Formula, Space group, System, Functional, Remark, Result
"indium zinc oxide (amorphous, 1 In per 2 Zn)", -, "O atom (bonded to 2 In and 2 Zn; 3.88 Å from the defect) at interstitial H (charge -1; as H on metal; nearest metals Zn at 1.6 Å, In at 2.2 Å, Zn at 2.4 Å, Zn at 3.1 Å and In at 3.3 Å)", LAK on r2SCAN geometries, such values missed their lab check; a learned potential made the glass; usually not the lowest form at this charge, ¹⁷O C_Q -1.19 MHz
Al(Me-amd)(CH3)2 dissociation on Al-terminated NiAl(100) (Al(Me-amd)(CH3)2* → Al(CH3)2* + Me-amd*), -, "Me-amd: N,N'-dimethylacetamidinate", harmonic transition-state theory on rev-vdW-DF2, "this method missed its lab check on barriers; the barrier may be far too high, as the path may not begin at the reactant's lowest pose", "log10 of the forward rate coefficient in s⁻¹ at 200 °C 5.9; log10 of the forward rate coefficient in s⁻¹ at 300 °C 7.4; log10 of the forward rate coefficient in s⁻¹ at 400 °C 8.4; log10(k_rev/s⁻¹) at 300 °C, per site at unit coverages 6.8; log10 of the reactive sticking probability at 300 °C 0.0"
h-BN, P63/mmc, "Mg on B's site next to O on N's site, at the measured lattice, charge +1, spin 1/2, about Cs symmetry, nucleus: B with 3 N at 1.44 to 1.45 Å, 3.76 Å from the atom with the most spin, mean of 2 alike", r2SCAN on HSE06 geometries, -, e²qQ/h for ¹¹B 3.75 MHz; site spin magnetisation (Voronoi-cell integration) 0.004 electrons
beta-Si3N4, -, "B–C defect pair (B_Si–C_Si), total spin moment of 2 μB in the +1 charge state and 1 μB in the 0 charge state, with a metastable structure in the +1 charge state", DD-r2SCAN, -, "configuration-coordinate difference ΔQ between the q = +1 and q = 0 equilibrium geometries 1.40 amu^½ Å; largest atom displacement on changing charge state, +1/0 0.21 Å"
amorphous In-Ga-Zn oxide (In:Ga:Zn = 1:3:6), -, "O atom (bonded to 1 In, 1 Ga and 1 Zn; 2.96 Å from the defect) at an O vacancy (charge +2; the missing O was bonded to 1 Ga and 3 Zn; nearest metals Zn at 2.0 Å, Zn at 2.5 Å, Zn at 2.8 Å, Zn at 2.8 Å and Ga at 3.0 Å)", LAK on r2SCAN geometries, such values missed their lab check; a learned potential made the glass; includes a lasting rearrangement of the glass, ¹⁷O C_Q 4.10 MHz
an N dangling bond (backed by two Si) near the interface of Si3N4 on the polar faces of GaN, -, "2.7 Å into the amorphous Si3N4 from interface 1, the Ga face, (0001), of GaN against Si3N4, total charge 0, reaction: N-H + H′2 → N-H′ + HH′", HISS + transition-state theory with a kT/h prefactor, "one path at one site in one model; more than one step, with one saddle converged; only one step of a longer route, starting from an intermediate; not checked against measurements", "log10 of the ZPE-corrected forward rate constant in s⁻¹ at 125 °C -4.5; log10 of the ZPE-corrected forward rate constant in s⁻¹ at 400 °C 2.8; log10 kr (s⁻¹, ZPE-corrected, T = 125 °C) -4.5; log10 kr (s⁻¹, ZPE-corrected, T = 400 °C) 2.9"
WF6 adsorbed on α-quartz SiO2(0001) with 9.7 F per nm², -, "coverage 0.70 per nm², intact", r2SCAN+rVV10, not checked against measurements, "E_slab+ads − E_slab − E_ads,free -0.32 eV"
wurtzite AlN, -, "Sc–N defect pair (Sc_Al–N_i), charge -1, atom: Sc with 5 N at 2.05 to 2.11 Å, part of the defect", HSE06 ΔSCF on r2SCAN geometries, "such values missed their lab check, which had only other elements", Sc 2p core-level shift with respect to Sc_Al in the 0 charge state -1.35 eV
saddle point for O migration into the Si-terminated (021) surface of ZrSi2, -, "axes c < a < b, the most weakly bound atom of an adsorbed layer of 9.8 O atoms/nm² (6 per cell), with the others left on the surface, between its most stable site up to 2.58 Å deep and that 2.58 to 5.16 Å deep", rev-vdW-DF2, -, maximum host-atom displacement induced by all O atoms in the cell 1.14 Å; substrate distortion energy E_dist per cell from all oxygen atoms combined 3.08 eV
RuSi, "Pm-3m, No. 221", "vacancy-assisted Y migration, occupying the Ru lattice site, associated with a missing Ru atom", PBEsol on r2SCAN geometries, not checked against measurements; may not be converged with the cell's size; the host rearranges differently round the pair and the lone vacancy, "Eb(solute–vacancy), with Eb > 0 for attraction 0.53 eV"
"scandium and molybdenum co-doped tetragonal-phase HfO2 (P42/nmc), at 12.5% and 6.25% of cation sites, respectively", -, "relaxed lattice parameters and positions (zero stress), one Hf26Sc4Mo2O64 SQS, no configurational averaging", r2SCAN+rVV10, "the tetragonal cell is distorted, and is tetragonal only on average", average Bader charge per Sc atom 2.14 e; average Bader charge per Hf atom 2.74 e; average Bader charge per Mo atom 2.85 e; average Bader charge per O atom -1.33 e
4H-SiC, -, "F–P defect pair (F_C–P_C), 4H polytype, charge +1, spin 1/2, on the quasi-cubic site of C and the quasi-cubic site of C, about C1 symmetry, nucleus: Si with 3 C at 1.86 to 1.88 Å, with the most spin", r2SCAN on HSE06 geometries, -, site spin magnetisation (Voronoi-cell integration) 0.407 electrons
zero-bias MIM junction of FE Hf0.5Zr0.5O2(001) (Pca2_1) with Ti(0001) on both sides, -, "8 cation planes thick, ordered alloy, hcp Ti strained to fit the film, abrupt single-domain model, polarization counted from cubic fluorite, planes counted from the interface that the polarization points away from", r2SCAN+rVV10, not checked against measurements; the film became distorted at an interface, "avg. cation Bader charge, cation plane no. 7 2.53 e; avg. cation Bader charge, cation plane no. 8 1.95 e"
hexagonal La2O3, -, "Zr–O defect pair (Zr_La–O_i), charge +2, spin 1/2, about C1 symmetry, nucleus: O with 1 O at 1.33 Å and 4 La at 2.60 to 2.82 Å, 1.33 Å from the atom with the most spin", HSE06, -, atomic p spin population ρp (PAW sphere) 0.282 electrons
gaseous VH4, -, name: vanadium tetrahydride, binary-encounter-Bethe (BEB) theory on G0W0 levels//ωB97X-D3(BJ), not checked against measurements, total ionisation cross section σ_ion for 10 eV electrons 0.00233 Å²; total ionisation cross section σ_ion for 12 eV electrons 0.149 Å²; total ionisation cross section σ_ion for 15 eV electrons 1.18 Å²; total ionisation cross section σ_ion for 20 eV electrons 2.72 Å²; total ionisation cross section σ_ion for 30 eV electrons 4.52 Å²; total ionisation cross section σ_ion for 50 eV electrons 5.70 Å²
Bi_4 on hydroxylated α-Al2O3(0001) (15.3 bridging OH nm⁻²), -, before reaction with the surface, PBEsol, the same calculation in r2SCAN+rVV10 missed its lab check; the flat form isn't level, energy of the heaped or upright form relative to the flat-lying form -1.82 eV
clean monoclinic HfO2(001) surface, -, "C atom (bonded to H, 2 C and Hf; one of 5 alike) of intact adsorbed HfCp(NMe2)3, adsorbate coverage of 0.95 per nm²", r2SCAN ΔSCF on r2SCAN+rVV10 geometries, "its lab check passed, but had no case like this; the surface is metastable, as it has a lower form; partly dissociated, with a bond stretched by over 18%; a bond of the surface opens", "C 1s core-level binding energy (CLBE, from the surface's pre-adsorption vacuum level, aligned to one measured peak) 289.61 eV"
NbC, "Fm-3m, No. 225", "vacancy-assisted Cd migration, occupying the Nb lattice site, associated with a missing Nb atom", PBEsol on r2SCAN geometries, not checked against measurements; the ideal crystal is unstable in this method, "Eb(solute–vacancy), with Eb > 0 for attraction -0.03 eV"
amorphous In-Ga-Zn oxide (In:Ga:Zn = 1:2:1), -, "In atom (bonded to 5 O and 1 H; to 6 O without the defect; 1.86 Å from the defect) at an O vacancy holding two H (charge 0; as two H on metals; the missing O was bonded to 2 In, 1 Ga and 1 Zn; nearest metals Zn at 2.1 Å, In at 2.2 Å, Ga at 2.3 Å, In at 2.4 Å and In at 3.3 Å)", HSE06 on r2SCAN geometries, "such values missed their lab check, which had only other elements; a learned potential made the glass", nuclear quadrupole interaction constant C_Q(¹¹⁵In) 367 MHz
Ni2Al3, "P-3m1, No. 164", "dissolved Mg, rich limits from the elemental reference phases or the onset of spontaneous vacancy formation, neglecting secondary compound phases", PBEsol on r2SCAN geometries, the same calculation in r2SCAN missed its lab check; this route is in doubt, "activation energy for Ni-vacancy-mediated diffusion at equilibrium under Ni-rich conditions, referenced to the most stable site 6.56 eV; activation energy for Al-vacancy-mediated diffusion at equilibrium under Ni-rich conditions, referenced to the most stable site 2.69 eV; activation energy for Ni-vacancy-mediated diffusion at equilibrium under Al-rich conditions, referenced to the most stable site 2.42 eV; activation energy for Al-vacancy-mediated diffusion at equilibrium under Al-rich conditions, referenced to the most stable site 3.72 eV"
amorphous In-Zn oxide (In:Zn = 5:1), -, "O atom (bonded to 3 In and 1 Zn at 2.01 to 2.28 Å), defect-free, quenched sample 6", HSE06 on r2SCAN geometries, such values missed their lab check; a learned potential made the glass, ¹⁷O C_Q -1.97 MHz
bare Rh(111), -, "ordered monolayer of the phosphonic acid C6H6F9O3P (R-PO(OH)2 → RPO3H* + ½ H2, R = 1H,1H,2H,2H-perfluorohexyl)", BEEF-vdW on rev-vdW-DF2 geometries, this kind of calculation missed its lab check, "packing density with the lowest energy per molecule among 2.3, 2.68 and 3.22 2.68 molecules/nm²"
a Si vacancy near the interface of SiO2 on 4H-SiC(1-100), -, "1.0 Å into the 4H-SiC from interface 1, at a site bonded to 3 C + 1 O", r2SCAN, one site in one model; shallow levels aren't counted; the defect moves or rebonds away from this site; includes a wider rearrangement of the stack, lowest-formation-energy charge state with the Fermi level at the valence band edge of 4H-SiC 2 e; thermodynamically stable charge state with the Fermi level at the 4H-SiC CBM -1 e
Si, "Fd-3m, No. 227", "interstitial As at the 90° Shockley partial, Burgers vector 1/6⟨112⟩, line along ⟨110⟩, glide plane (111), core structure: glide set, with the single-period reconstruction, one defect per 15.4 Å of line", HSE06 on r2SCAN geometries, "the same calculation in r2SCAN missed its lab check; the clean core has a lower form, which was corrected for", "segregation energy to the dislocation for charge state 0, sign chosen so that positive means attraction 2.52 eV; segregation energy to the dislocation for charge state -1, sign chosen so that positive means attraction 2.65 eV"
"θ-TaN(0001), with a full layer of NH in the places of the next N", -, "Cl atom (in Cl3Ta; bonded to Ta; accepting an H bond from N; Cl-Ta 2.39 Å; one of 2 alike) of the adsorbed product of the step N-TaCl4* + H → N-TaCl3* + HCl (earlier: TaCl5 binds at N-H and loses Cl as HCl), adsorbate coverage of 1.12 per nm²", RPBE ΔSCF on r2SCAN+rVV10 geometries, "its lab check passed, but had no case like this; an idealized termination; the program warned about the relaxation's electronic state; the slab is probably too thin, so it may be 0.4 eV off; the product may have lower forms", BE(Cl 2p3/2) relative to the Fermi edge with single-line experimental calibration 198.02 eV
CH3CH(CH3)OH* → CH3CH(CH3)O* + H* on Mo(110) precovered with 4.5 N(CH3)2/nm², -, cell cross-section 1.12 nm^2, harmonic transition-state theory on RPBE//rev-vdW-DF2, "the layer rearranges into a higher form than its reference, and a lower one may exist; may be too fast, as any rise to the separated fragments isn't counted; the reactant is unbound in this method, so this means little", log10 of the forward rate coefficient in s⁻¹ at 200 °C -5.1; log10 of the forward rate coefficient in s⁻¹ at 300 °C -2.3; log10 of the forward rate coefficient in s⁻¹ at 400 °C -0.4
amorphous InGaZnO_x (In/Ga/Zn molar ratio 2/1/2), -, "In atom (bonded to 5 O; 4.00 Å from the defect) at an O vacancy (charge +2; the missing O was bonded to 1 In, 1 Ga and 2 Zn; nearest metals Ga at 2.1 Å, Zn at 2.4 Å, In at 2.6 Å, Zn at 2.8 Å and In at 3.1 Å)", r2SCAN, "such values missed their lab check, which had only other elements; a learned potential made the glass; includes a lasting rearrangement of the glass", nuclear quadrupole interaction constant C_Q(¹¹⁵In) 186 MHz; electric-field-gradient (EFG) asymmetry η 0.65
an In vacancy near the interface of Al2O3 on In-terminated InP(001), -, "6.5 Å into the InP from interface 1, the upper cation-terminated (001) face of InP against Al2O3, at a site bonded to 4 P, Fermi level at the VBM of InP, against tetragonal In", r2SCAN, one site in one model; not checked against measurements, E^f (q = -2) 5.32 eV; E^f (q = -3) 6.11 eV
Co monomer on Cu(100) with a quarter of the first-layer atoms replaced by Pd, -, -, PBEsol, not checked against measurements; the added element's arrangement is assumed, activation energy for adatom hopping along the easiest direction 0.764 eV; surface exchange barrier 0.761 eV
reaction Ni(dmap)2(g) + 2/3 Si3H8(g) → NiSi2(s) + Hdmap(g) + CH3N(CH3)CH2C(CH3)O(g) + 8/3 H2(g), -, "Hdmap: 1-dimethylamino-2-propanol, dmap: 1-dimethylamino-2-propoxide", ωB97M(2) with measured sublimation enthalpies and rev-vdW-DF2's formation energy of the solid, the same calculation in ωB97M-V missed its lab check, reaction enthalpy at 298 K -0.77 eV
gaseous GaMe2(OAc), -, name: (acetato)dimethylgallium, G0W0@ωB97X-D3(BJ)//ωB97X-D3(BJ), -, "negative of the energy of occupied level 1 relative to vacuum, counted from the highest, degenerate levels grouped 10.1 eV"
rutile (TiO2), -, "Ti vacancy (V_Ti), total spin moment of 1 μB in the -1 charge state and 0 μB in the -2 charge state, with a metastable structure in the -2 charge state", HSE06, one charge is never the lowest (negative U); depends on the cell's size, trap level Et − Ev (-/2-) 1.71 eV; trap depth Ec − Et (-/2-) 1.71 eV